| Crystal | Case | Theory | Remark | Result |
|---|---|---|---|---|
| unpassivated Co(0001) surface | reaction AlMe3 → AlMe2* + Me* (dissociative adsorption), 0.84 nm² cell | RPBE//r2SCAN+rVV10 | r2SCAN+rVV10 missed its lab check on barriers; a barrierless path may exist; other bonds change too | activation barrier (from the start of the path) 0.18 eV; transition-state energy (relative to the separated reactants) 0.13 eV; reverse barrier 0.77 eV |
| hydroxylated hexagonal La2O3(0001) with a surface OH concentration of 10.0 × 10¹⁴ cm⁻² | reaction O-H* + O-La(iPrCp)2* → (O)2La(iPrCp)* + iPrCpH (later ligand exchange; following O-H* + La(iPrCp)3 → O-La(iPrCp)2* + iPrCpH; the grafted La is bonded to one O and two OH of the surface), 1.20 nm² cell | HSE06-D3(BJ)//r2SCAN+rVV10 | r2SCAN+rVV10 missed its lab check on barriers | activation barrier 1.01 eV; reverse barrier (from the adsorbed products) 0.11 eV; overall barrier (largest rise from any state to a later one, desorption included) 2.08 eV |
| α-cristobalite SiO2(101) with 4.9 OCH3 per nm² | etch step (*O)3Si(OCH3) + HF(g) → (*O)3SiF + CH3OH(g) (HF replacing OCH3), 1.63 nm² cell | r2SCAN+rVV10 | this method missed its lab check on barriers | activation barrier (from the adsorbed state) 1.19 eV; transition-state energy (relative to the separated reactants) 0.63 eV; reverse barrier (from the adsorbed products) 1.35 eV |
| Ge(100)-(2×1):H with one H per dimer atom | etch step (*Ge)2(*GeH)GeF + H2O(g) → (*Ge)2GeF(OH) + *GeH2 (H2O breaking the Ge-Ge dimer bond), 1.28 nm² cell | r2SCAN+rVV10 | this method missed its lab check on barriers | activation barrier (from the adsorbed state) 1.12 eV |
| (110)-oriented niobium with a clean surface | etch step CHF3(g) → CHF (on 4 Nb) + 2 F (each on 3 Nb) (CHF3 breaking its C-F bond), 1.23 nm² cell | r2SCAN+rVV10 | not checked against measurements | activation barrier (from the adsorbed state) 0.61 eV; transition-state energy (relative to the separated reactants) 0.40 eV; reverse barrier 5.79 eV; overall barrier (largest rise from any state to a later one) 0.61 eV |
| clean GaAs(110) with its in-plane lattice constants changed by +1.5% | reaction PH3(g) → PH2* + H* (dissociative adsorption; PH2 goes to the Ga atom and H to the As atom) at two bonded surface atoms (bare Ga and bare As), 1.39 nm² cell | RPBE//r2SCAN+rVV10 | r2SCAN+rVV10 missed its lab check on barriers | activation barrier (from the adsorbed state) 1.30 eV; transition-state energy (relative to the separated reactants) 1.10 eV; reverse barrier 1.11 eV |
| α-AlF3(11-20) | ligand transfer F* + SiCl4 → Cl* + SiFCl3, which hands Cl to a top Al atom (originally bonded to 5 F), 1.39 nm² cell | ωB97M-V//r2SCAN+rVV10 | r2SCAN+rVV10 missed its lab check on barriers | activation barrier (from the adsorbed state) 0.33 eV; transition-state energy (relative to the separated reactants) -0.43 eV; reverse barrier (from the adsorbed products) 0.42 eV |
| Si(100)-(2×1), with one Cl on each dimer atom | etch step FNO(g) → F (held as an anion, near the surface but with no covalent bond to it) + NO (near the surface, with no covalent bond to it), with none of the surface's bonds parted, where the NO is held as a cation (the first reaction of FNO near the Si-Si back bond of (*Si)2(*SiCl)SiCl), 1.18 nm² cell | HSE06-D3(BJ)//r2SCAN+rVV10 | r2SCAN+rVV10 missed its lab check on barriers; a lower path may exist; another bond may react more easily; the saddle may be that of another motion | activation barrier (from the adsorbed state) 0.02 eV; transition-state energy (relative to the separated reactants) 0.07 eV; reverse barrier 0.03 eV; overall barrier (largest rise from any state to a later one) 0.07 eV |
| bare m-HfO2(-111) | reaction Ti(OiPr)4 → Ti(OiPr)3* + OiPr* (dissociative adsorption), 1.31 nm² cell | r2SCAN+rVV10 | this method missed its lab check on barriers; no saddle was found; the barrier from the intact adsorbed state is unknown | activation barrier (from the start of the path) 0.00 eV |
| unpassivated Pd(111) surface | reaction NH3 → NH2* + H* (dissociative adsorption), 1.05 nm² cell | r2SCAN+rVV10 | this method missed its lab check on barriers; r2SCAN+rVV10's magnetism here may be an artefact | activation barrier (from the adsorbed state) 1.60 eV; transition-state energy (relative to the separated reactants) 0.55 eV; reverse barrier 1.18 eV |
| CaF2 (111) surface | ligand transfer F* + SiCl2(CH3)2 → Cl* + SiFCl(CH3)2, which hands Cl to a top Ca atom (originally bonded to 7 F), 1.52 nm² cell | RPBE//r2SCAN+rVV10 | r2SCAN+rVV10 missed its lab check on barriers; a lower path may exist | activation barrier (from the adsorbed state) 0.86 eV; transition-state energy (relative to the separated reactants) 1.21 eV; reverse barrier (from an intermediate) 1.58 eV; overall barrier (largest rise from any state to a later one, desorption included) 1.21 eV |
| β-Si3N4(10-10) surface with 4.5 NH2 groups and 4.5 NH groups per nm² | etch step (*N)SiF3 + HF(g) + H2O(g) → *NH + H2O(g) + SiF4(g) (HF breaking the last Si-N back bond, with H2O as the proton's relay; once the site has reacted with 2 HF; the site also has a dative bond to *NH2), 1.32 nm² cell | HSE06-D3(BJ)//r2SCAN+rVV10 with a ωB97M-V cluster correction | r2SCAN+rVV10 missed its lab check on barriers | activation barrier (from the adsorbed state) 1.24 eV; transition-state energy (relative to the separated reactants) -0.21 eV; reverse barrier (from the adsorbed products) 1.64 eV; overall barrier (largest rise from any state to a later one, desorption included) 1.55 eV |
| MgF2 (110) surface | ligand transfer F* + TiCl4 → Cl* + TiFCl3, which hands Cl to a top Mg atom (originally bonded to 5 F), 1.58 nm² cell | RPBE//r2SCAN+rVV10 | r2SCAN+rVV10 missed its lab check on barriers; no saddle was found; the ligand ends on another atom | activation barrier (from the adsorbed state) 0.11 eV |
| InP (110) surface, otherwise clean | reaction H2(g) + CH3* → H* + CH4(g) (exchange with a surface group; the molecule's H atom bonds to the surface group's C atom, and the rest of the molecule stays on the surface) at a surface In atom, a neighbouring P bears H, 1.47 nm² cell | RPBE//r2SCAN+rVV10 | not checked against measurements | activation barrier (from the adsorbed state) 1.36 eV; transition-state energy (relative to the separated reactants) 1.42 eV; reverse barrier (from the adsorbed products) 1.54 eV; overall barrier (largest rise from any state to a later one, desorption included) 1.42 eV |
| 4H-SiC(0001) that is otherwise covered with H | reaction H(g) + CH3* → CH2* + H2(g) (abstraction by a radical) at a surface Si atom, a neighbouring Si bears H, 0.98 nm² cell | ωB97M-V//r2SCAN+rVV10 | r2SCAN+rVV10 missed its lab check on barriers | activation barrier (from the adsorbed state) 0.50 eV; transition-state energy (relative to the separated reactants) 0.54 eV; reverse barrier (from the adsorbed products) 0.63 eV; overall barrier (largest rise from any state to a later one, desorption included) 0.54 eV |
| bare α-Al2O3(0001) | reaction SiCl4 → SiCl3* + Cl* (dissociative adsorption), 1.37 nm² cell | rev-vdW-DF2//r2SCAN+rVV10 | r2SCAN+rVV10 missed its lab check on barriers | activation barrier (from the adsorbed state) 0.65 eV; transition-state energy (relative to the separated reactants) 0.02 eV; reverse barrier 1.88 eV; overall barrier (largest rise from any state to a later one) 0.65 eV |
| otherwise clean GaN(10-10) | reaction Al(CH3)2* + H* → AlCH3* + CH4(g) (elimination from an adsorbed fragment; the group's CH3 leaves with the other site's H) at two bonded surface atoms (Ga-H and N-Al(CH3)2), 1.32 nm² cell | ωB97M-V//r2SCAN+rVV10 | not checked against measurements; the surface rearranged as it relaxed | activation barrier (from the start of the path) 2.58 eV; reverse barrier (from the adsorbed products) 1.35 eV |
| amorphous LaAlO3 | reaction Al-O + H2O → Al-OH + H-O of one molecule with one Al-O bond, at one 1.71 Å bond picked for a low transition state, with the attacked Al bonded to 4 O, and the leaving O to 1 Al and 2 La at angles of 128° and 130° to the bond | r2SCAN on r2SCAN+rVV10 geometries | barely checked against measurements; a learned potential made the glass; other bonds change too; probably about 0.2 eV too low, to judge by coupled cluster on molecules; the search is unsure in glasses with a metal; includes the molecule's move from another atom, where it may react more easily; the attacked bond doesn't fully break | activation barrier (from the molecule's lowest state beside the bond) 0.29 eV |
| surface-fluorinated rutile-type SnO2(110) with an areal F density of 9.3 nm⁻² | ligand transfer F* + TiCl4 → Cl* + TiFCl3, which hands Cl to a top Sn atom (originally bonded to 5 O and 1 F), 1.29 nm² cell | HSE06-D3(BJ)//r2SCAN+rVV10 | r2SCAN+rVV10 missed its lab check on barriers; a higher saddle may lie on the way; sensitive to the slab's thickness | activation barrier (from the adsorbed state) 0.42 eV; transition-state energy (relative to the separated reactants) -0.14 eV; reverse barrier (from the adsorbed products) 0.93 eV |
| β-phase Ga2O3(010) surface after hydroxylation, with areal densities of 5.8 nm⁻² for terminal OH and 5.8 nm⁻² for bridging OH | reaction O-H* + AlMe3 → O-AlMe2* + CH4 (first ligand exchange), 1.37 nm² cell | r2SCAN+rVV10 | this method missed its lab check on barriers | activation barrier (from the adsorbed state) 0.51 eV; transition-state energy (relative to the separated reactants) -1.06 eV; reverse barrier (from the adsorbed products) 2.24 eV |
| bare MgO(100) surface | ligand transfer O* + BF3 → O-BF2* + F*, which hands F to a top Mg atom (originally bonded to 5 O), 1.41 nm² cell | ωB97M-V//r2SCAN+rVV10 | not checked against measurements; a lower path may exist; the saddle may be that of another motion | activation barrier (from the adsorbed state) 2.27 eV; transition-state energy (relative to the separated reactants) 0.02 eV; reverse barrier 0.03 eV |
| bare (111) surface of Cu2O | etch step *Cu + *OH + HBr(g) → *Cu-Br + H2O(g) (HBr turning OH into H2O; once the site has reacted with 1 HBr), 1.24 nm² cell | rev-vdW-DF2//r2SCAN+rVV10 | not checked against measurements; a barrierless path may exist; a higher saddle may lie on the way; the saddle covers only a later part of the step; the surface is metastable, as it has a lower form | activation barrier (from the adsorbed state) 0.25 eV; transition-state energy (relative to the separated reactants) -0.53 eV; overall barrier (largest rise from any state to a later one, desorption included) 0.62 eV |
| amorphous-state HfF4 | ligand transfer F* + Zn(CH3)2 → CH3* + ZnF(CH3), which hands CH3 to a top Hf atom (originally bonded to 6 F), 1.39 nm² cell | RPBE//r2SCAN+rVV10 | r2SCAN+rVV10 missed its lab check on barriers; one site of one small amorphous model | activation barrier (from the start of the path) 0.16 eV; transition-state energy (relative to the separated reactants) 0.61 eV; reverse barrier (from the adsorbed products) 0.11 eV; overall barrier (largest rise from any state to a later one, desorption included) 1.08 eV |
| hydrogenated amorphous silicon, with 10% H (modelled as H12Si108) | reaction Si-Si + CH3OH → Si-OCH3 + H-Si of one molecule with one Si-Si bond, at one 2.45 Å bond picked for a low transition state, with the attacked Si bonded to 1 H and 3 Si, and the leaving Si to 4 Si at angles of 109°, 119° and 122° to the bond | r2SCAN+rVV10 | barely checked against measurements; a learned potential made the glass; probably about 0.2 eV too low, to judge by coupled cluster on molecules | activation barrier (from the molecule's lowest state beside the bond) 1.20 eV |
| amorphous GeSe2 | reaction Se-Se + CH3OH → Se-OCH3 + H-Se of one molecule with one Se-Se bond, at one 2.35 Å bond picked as typical, with the attacked Se bonded to 1 Se and 1 Ge, and the leaving Se to 1 Se and 1 Ge at an angle of 97° to the bond | r2SCAN+rVV10 | barely checked against measurements; a learned potential made the glass; probably about 0.2 eV too low, to judge by coupled cluster on molecules | activation barrier (from the molecule's lowest state beside the bond) 2.52 eV |
| H/diamond(110) | reaction H(g) + H* → H2(g) (abstraction by a radical) at a surface C atom, 1.07 nm² cell | ωB97M-V//r2SCAN+rVV10 with a CCSD(T) cluster correction | r2SCAN+rVV10 missed its lab check on barriers | activation barrier (from the adsorbed state) 0.19 eV; transition-state energy (relative to the separated reactants) 0.25 eV; reverse barrier (from the adsorbed products) 0.58 eV; overall barrier (largest rise from any state to a later one, desorption included) 0.25 eV |
| fluorinated monoclinic ZrO2(-111), with 18.0 F per nm² | ligand transfer F* + In(CH3)3 → CH3* + InF(CH3)2, which hands CH3 to a top Zr atom (originally bonded to 5 F and 3 O), 1.33 nm² cell | HSE06-D3(BJ)//r2SCAN+rVV10 | r2SCAN+rVV10 missed its lab check on barriers; a lower path may exist; the starting site has a lower form; the surface is metastable, as it has a lower form | activation barrier (from the adsorbed state) 0.47 eV; transition-state energy (relative to the separated reactants) -0.22 eV; reverse barrier (from the adsorbed products) 0.18 eV |
| hydroxylated bixbyite In2O3(111), with 3.4 bridging OH per nm² | reaction O-H* + SiCl4 → O-SiCl3* + HCl (first ligand exchange), 1.78 nm² cell | HSE06-D3(BJ)//r2SCAN+rVV10 | r2SCAN+rVV10 missed its lab check on barriers; a barrierless path may exist; a higher saddle may lie on the way; the saddle covers only a later part of the step | activation barrier (largest rise from a minimum to a saddle) 0.11 eV; transition-state energy (relative to the separated reactants) -1.57 eV; overall barrier (largest rise from any state to a later one, desorption included) 0.48 eV |
| bare cubic TaN(100), distorted | reaction MoO2Cl2 → MoO2Cl* + Cl* (dissociative adsorption), 1.54 nm² cell | r2SCAN+rVV10 | this method missed its lab check on barriers; its electronic state is in doubt; other bonds change too; the ideal slab's distortion is peculiar to this cell; the saddle may be that of another motion | activation barrier (from the adsorbed state) 1.03 eV; transition-state energy (relative to the separated reactants) -5.73 eV; reverse barrier 0.01 eV |
| unpassivated Ta(110) surface | reaction AlCl3 → AlCl2* + Cl* (dissociative adsorption), 1.23 nm² cell | r2SCAN+rVV10 | this method missed its lab check on barriers; no saddle was found | activation barrier (from the start of the path) 0.00 eV |
| a-InGaZnO4 surface with an areal OH density of 6.9 × 10¹⁴ cm⁻² | reaction O-H* + SnMe(NMe2)3 → O-SnMe(NMe2)2* + HNMe2 (first ligand exchange), 1.16 nm² cell | r2SCAN+rVV10 | this method missed its lab check on barriers; no saddle was found; one patch of a glass that a learned potential made; the barrier from the intact adsorbed state is unknown | activation barrier (from the start of the path) 0.00 eV; overall barrier (largest rise from any state to a later one, desorption included) 0.91 eV |
| bare Au(111) | reaction WF6 → WF5* + F* (dissociative adsorption), 1.16 nm² cell | r2SCAN+rVV10 | this method missed its lab check on barriers | activation barrier (from the adsorbed state) 2.00 eV; transition-state energy (relative to the separated reactants) 1.59 eV; overall barrier (largest rise from any state to a later one) 2.00 eV |